Computed values

At the DFT-r2SCAN level, rhombohedral Ho (space group R-3m) shows an interband part of Im ε(ω) at a photon energy of 3 eV of 12 and an interband part of Im ε(ω) at a photon energy of 5 eV of 3.7.